{"formula": "Cu(100) (clean surface)", "case": "ordered monolayer of the phosphonic acid C12H11O3P (R-PO(OH)2 → RPO3H* + ½ H2, R = biphenyl-4-yl), 3.94 molecules/nm², 2 per cell", "xc": "optB88-vdW on rev-vdW-DF2 geometries", "remark": "not checked against measurements; noisy by about 0.05 eV", "Φ_bare [eV]": 4.87}
{"formula": "Mo(110) (clean surface)", "case": "ordered monolayer of the carboxylic acid C3H6O2 (R-COOH → RCOO* + ½ H2, R = ethyl), 4.77 molecules/nm², 1 per cell", "xc": "r²SCAN+rVV10 on rev-vdW-DF2 geometries", "remark": "not checked against measurements", "Φ_bare [eV]": 4.76}